DFT results

[optB88-vdW//r2SCAN+rVV10] hydroxylated (-111) surface of monoclinic HfO2 with terminal and bridging OH coverages of 2.3 and 2.3 nm⁻², respectively, reaction BuSH → SBu* + H* (by S-H scission; BuSH = butanethiol), 1.31 nm² supercell (remark: not checked against measurements): reaction energy with the products still adsorbed, referenced to the separated reactants = -1.14 eV
[HSE06-D3(BJ)//r2SCAN+rVV10] amorphous SiO2 with 4.1 OH/nm², reaction Mo(CO)6 → Mo(CO)5* + CO at a full inhibitor layer of octylphosphonic acid (bound by OctPO3H2 + OH* → PC8H18O3* + H2O; 4.1 per nm²), less one molecule per cell,, 1.45 nm² supercell (remark: not checked against measurements; one patch of a glass that a learned potential made; the reference layer relaxed to a lower form; the slab has a lower form): reaction energy with the products still adsorbed, referenced to the separated reactants = 0.96 eV
[transition-state theory on optB88-vdW//r2SCAN+rVV10] clean TiN(100), Co(CO)3(NO) adsorbed on a full inhibitor layer of butanethiol (bound by BuSH → C4H9S* + ½ H2; 5.6 per nm²), 1.78 nm² surface unit cell, gas-phase pressure of 10 Pa (remark: not checked against measurements; its electronic state is in doubt; the reference layer relaxed to a lower form; with estimated vibrations): base-10 logarithm of the equilibrium fractional coverage of the intact adsorbate at 250 °C, without reactions = -10.1